Simulation summary

At the PBE0-D3(BJ)//ωB97X-D3(BJ) level, the gas-phase ion-pair dissociation e⁻ + Nb(SiH3)Cl4 → Nb(SiH3)Cl3⁺ + Cl⁻ + e⁻ (remark: not checked against measurements) shows a 0 K thermochemical limit for the reaction of 7.47 eV.